formula & symmetry & system & theory & calculated min. direct gap [eV] \\
\hline
SrMg3PbN4 & Cm & +1.5% [001] uniaxial strain & hybrid DFT (HSE06) & 1.340 \\